Simulation summary

monoclinic AlAsGaSb in Pm | PBE0@PBE | computed widest gap near the Fermi level: 1.483 eV | computed gap between filled and empty levels: 1.483 eV
trigonal Al₃IrPt in P3m1 | DFT (PBE) | density of states within about 0.2 eV of the Fermi level: 0.348 states/eV per atom